DFT results

Crystal & Space group & System & observed & Theory & Remark & Calculated Eg [eV] \\
\hline
BaIrRhSi2 & I-4m2, tetragonal & - & - & HSE06 hybrid DFT & - & 0.00 \\
Cu2HgSnSe2Te2 & Fmm2 & - & - & HSE06 hybrid DFT & doubtful & 0.24 \\
AlN4Sc2Y & Pmmm, orthorhombic & - & - & HSE06 hybrid DFT & - & 1.24 \\
Sc2AlN3 & Immm & -1.5% uniaxial strain along [001], other dimensions held & - & HSE06 hybrid DFT & - & 1.57 \\
Cs2KRbS2 & P-4m2, tetragonal & - & - & HSE03+SOC & - & 2.62 \\
HfTiN2O & I4mm & +1.6% biaxial strain in the (110) plane, other dimensions held & - & HSE06 hybrid DFT & - & 2.11 \\
BaTiS3 & R-3c & on the lattice of BaHfS3 & unstrained BaTiS3 (hexagonal, P63cm): band gap 0.3 eV (approximate value) & DFT-LDA & doubtful: the gap is so narrow that the bands may be crossed or inverted & 0.10 \\
CN5Zr6 & P4/mmm, tetragonal & - & - & WC & - & 0.00 \\